DFT results

We ran PBEsol on NbMo<sub>2</sub>CrN<sub>2</sub> (P4mm) (biaxially strained by +1% in the (001) plane) and found that its atomic volume is 11.8 A^3/atom.
We ran MS2 on TaNbSi<sub>3</sub>C<sub>5</sub> (P3m1) (+2% uniaxial strain parallel to [1-100]) and found that its electronic density of states near the Fermi level (within about 0.2 eV) is 0.307 states/eV per atom.
When LiNb<sub>13</sub>O<sub>33</sub> (C2/m) (strained +2.25% in shear between [100] and [010]) is calculated with HISS (remark: doubtful: the cells may differ in a second way, such as a distortion that only some of them made, so their differences needn't come from the stated change), the electron effective mass m* is 0.87 m0.
When ZnHfO<sub>3</sub> (Pnma) is calculated with PBEsol, the absorption edge at α = 10 μm⁻¹ is 4.306 eV, the R(589 nm) is 16.10 %, the real part of the complex refractive index at 589 nm is 2.340, the absorption index k at 589 nm is 0.000, the real part of the complex refractive index at 193 nm is 2.450 and the absorption index k at 193 nm is 1.487.
When Hf<sub>3</sub>Zr<sub>2</sub>C<sub>4</sub>N (R3m) (in the Hf<sub>3</sub>V<sub>2</sub>C<sub>4</sub>N lattice) is calculated with HSE06, the electronic density of states near the Fermi level (within about 0.2 eV) is 0.121 states/eV per atom.
When TaPt<sub>2</sub>Se<sub>4</sub>STe (Cm) is calculated with SevenNet-0 (machine-learned potential), the atomic volume is 25.5 A^3/atom.
We ran r2SCAN on TiCoB2 (P21/c) and found that its theoretical density is 5.866 g/cc, its average nearest-neighbour interatomic distance is 1.944 Å, its cell length a is 5.821 Å, its lattice parameter b is 4.302 Å, its lattice constant c is 5.807 Å and its angle β between the conventional lattice vectors a and c is 90.48 °.
When NbTa<sub>5</sub>Mo<sub>6</sub> (Immm) (strained +3.6% in shear between [001] and [010]) is calculated with r2SCAN, the calculated band-gap energy is 0.00 eV.